DFT results

Ga3Mo2Se7 (P-6) was studied in r²SCAN, where its high-frequency dielectric constant ε∞ (r2SCAN) equals 8.93.
Within r²SCAN, double perovskite strontium aluminum tantalate (#225) is found to have a high-frequency dielectric constant ε∞ (r2SCAN) of 4.02.